* antipolar o-ZrO2 (001) film (Pbca, freestanding, 6 cation layers thick), indexed on a 10.1 × 5.3 × 5.1 Å cell, bare, doped with 1 La for Zr and 1 interstitial H per 53 Å² cell, dopants in the middle layers: LDA on r2SCAN+rVV10 geometries (remark: not checked against measurements; includes a rearrangement of a face) doping reaction energy (reactants: H2O and hexagonal La2O3, by-product: monoclinic ZrO2) -0.008 eV per La, vacuum-level step change abs(ΔE_vac(doped) − ΔE_vac(undoped)) 0.44 eV
* isolated slab with 6 metal-atom layers built from bulk P21/c Hf0.5Zr0.5O2 in the (001) orientation, 2×1 cell with Hf and Zr in alternating planes, unpassivated surfaces, 2 La replacing Hf and 1 O vacancy per 53-Å² cell, dopants in cation layer 2 counted from the side with the lower vacuum level before doping: r2SCAN on r2SCAN+rVV10 geometries (remark: not checked against measurements; the doped film is only metastable) energy of solution of lanthanum from hexagonal La2O3, forming monoclinic HfO2 0.499 eV per La, vacuum-level shift on doping at the face where the level was initially higher minus that at the face where it was initially lower 0.82 eV